- NiAs-type NiTe (P63/mmc), (10-10) surface, 3.4 Å film: DFT-LDA computed band gap 0.0 eV
- CoFeNi$_{2}$ (Pmmm), (110) surface plane, d$_{slab}$ = 6.0 Å: PW91 computed band gap 0.0 eV
- Bi2O2Se (I4/mmm), (100) surface, 5.8 Å film: PBE0 computed band gap 0.0 eV
- InNaS$_{2}$ (R-3m): DFT-LDA computed band gap 1.7 eV [measured: band gap 2.3 eV]